Computed values

When the (100) surface plane of Sr2GdO4 [Pbam, no. 55] (thickness t = 9.2 Å) is calculated with r2SCAN, the IP is 5.21 eV. We ran PBEsol on neutral antisite Te on the Ga sublattice (TeGa) (next to 1 In, 1 Se and 2 Te) in a sheet of In6Ga2TeSe7 (cell size N_atoms = 32) and found that its IP is 5.19 eV. We ran r2SCAN on the (001) surface plane of Al2VO5 [Cmcm, no. 63] (thickness t = 4.8 Å) and found that its IP is 4.09 eV. We ran PBEsol on the (001) surface plane of ferropseudobrookite (iron dititanate) (thickness t = 15.0 Å) and found that its IP is 3.70 eV.